InAuTe4 (No. 12) by r2SCAN -> formation energy -0.2 eV/atom
AlNbO4 (F-43m) by r2SCAN+D3(BJ)-ATM -> formation energy -2.9 eV/atom
AlCoPtZr (No. 216) by PET-OMat-S (machine-learned potential) (remark: not the ground state) -> formation energy -0.7 eV/atom
Hf2GePtS8 (C2/m) by HSE06 -> formation energy -1.0 eV/atom